Calculated properties

Compound & Symmetry & Case & Theory & Result \\
\hline
SrMg$_{4}$Au$_{5}$ & P4/mmm, No. 123 & - & r2SCAN & Sr-site V$_{zz}$ -8.03 ×10²¹ V/m²; EFG asymmetry parameter η at the Sr site 0.00; magnitude of the Sr quadrupole coupling constant 59.2 MHz; highest NQR transition frequency for Sr 9.87 MHz \\
RuIrO$_{4}$ & I4$_{1}$md, No. 109 & - & r2SCAN & logarithmic volume derivative of the magnetic moment 3.08; bulk modulus of elasticity 277 GPa \\
C12H34Cl2N4O2P2Pt & P-1 & - & r²SCAN+rVV10 & energy separation ΔE to the next valence band 0.00 eV \\
Pb$_{3}$SnBr$_{8}$ & R$\bar{3}$m, No. 166 & - & r²SCAN+rVV10 & m$_{h}$ (∥ ab) 2.7 m₀; hole eff. mass (c direction) 1.7 m₀ \\
Gd$_{3}$BiO$_{7}$ & Cmcm, No. 63 & 155Gd Mössbauer spectrum & r2SCAN & average isomer shift relative to the SmPd$_{3}$ source 0.55 mm/s \\
rhombohedral Sr2AuN & R3m & - & r2SCAN & ΔE$_{f}$ -0.7 eV per atom \\
NiMoO(PO$_{4}$)$_{2}$ & Pnma, No. 62 & - & r²SCAN+U & net magnetic moment μ 0.2 μB/atom \\
LaNiZn$_{2}$ & R3m, No. 160 & - & r2SCAN & Zn 3d orbital occupancy per atom 9.9; DOS-weighted average of E − E$_{F}$ over occupied Zn 3d states -7.38 eV \\